DFT results

Task: estimate the rev-vdW-DF2 result for 1,3-cyclohexadiene adsorbed on Ir(111) precovered with 2.9 CH2CHCH2 per nm² (1.03 nm² cell, chd: 1,3-cyclohexadiene) (remark: the layer rearranges into a higher form than its reference, and a lower one may exist).
Answer: nearest-neighbour C_ads–Ir_surf distance 2.12 Å and length of the longest C-C bond within the adsorbed species 1.52 Å